We ran PBEsol on HSE06 geometries on the V_C-V_Si associate in beta-SiC (3C, q = 0, S = 1, ~C_3v) and found that its total carbon spin population is 1.81 electrons and its total silicon spin population is 0.19 electrons.
When a Cu_C center in cubic diamond (C) (spin-3/2 center with charge 0 and near-Td symmetry) is calculated with r2SCAN on HSE06 geometries, the total carbon spin population is 2.28 electrons and the total copper spin population is 0.71 electrons.